At the r²SCAN+rVV10 level, P63/mmc Zr3Al3C5(0001) on Pnma LaInO3(110) (remark: this method failed a lab check: work of separation) shows a work of separation of 2.60 J/m².
According to r²SCAN+rVV10, a CaF₂ (111)/Zn₂V₂O₇ (110) junction has a work of separation of 0.865 J/m², a shortest distance across of 2.10 Å and an interface dipole of -0.996 eV.